Crystal; System; Functional; Mean Bader charge of the O bonded to it (before the kick) [e]
hydroxylated m-HfO2 (-111) with 2.3/nm² terminal OH and 2.3/nm² bridging OH, subsequently modified by replacing OH with F (3.1/nm²); recoil ejection of HfF from the surface, kick along the outward surface normal applied to HfF as a unit, 5 Hf-O and 1 Hf-F surface bonds, Hf 1.85 Å beneath the topmost atom, 1.31 nm² supercell, T = 0 K; DFT-r2SCAN; -1.31